compound; space group; system; theory; remark; result
cubic diamond (C); -; substitutional Pt dopant, net spin 0 μB at charge 0 and 1 μB at charge -1, in a metastable form at charge -1; DFT-HSE06; the spin is unsure; "configuration coordinate displacement ΔQ for the 0/-1 transition 0.95 amu^½ Å; max. atomic displacement, 0/-1 0.07 Å"
hexagonal La2O3; -; C incorporated on the O sublattice, net spin 1 μB at charge +3 and 2 μB at charge +2, in a metastable form at charge +2; DFT-r2SCAN; one charge is never the lowest (negative U); "configuration coordinate displacement ΔQ for the +3/+2 transition 4.68 amu^½ Å; max. atomic displacement, +3/+2 0.36 Å"
BN; F-43m; N-on-B antisite defect, net spin 1 μB at charge -1 and 0 μB at charge -2, in a metastable form at charge -2; DFT-HSE06; -; "configuration coordinate displacement ΔQ for the -1/-2 transition 0.84 amu^½ Å; max. atomic displacement, -1/-2 0.13 Å"
rhombohedral AlLaO3; R-3c; Ti incorporated on the Al sublattice, net spin 0 μB at charge +1 and 1 μB at charge 0; HISS; -; "configuration coordinate displacement ΔQ for the +1/0 transition 1.83 amu^½ Å; max. atomic displacement, +1/0 0.10 Å"